## W substituting for Al at the Σ3 (111)[1-10] symmetric tilt grain boundary in CsCl-type RuAl, solute coverage 1.62 atoms/nm²
RPBE results
remark: not checked against measurements; the solute's site lies off the boundary plane
energy of segregation from the same kind of site in bulk RuAl to the most stable site (negative if bound): 0.60 eV